{"formula": "Cr1 Mn6 V5", "sg": "Immm", "xc": "r2SCAN", "volume [Å³/atom]": 11.5}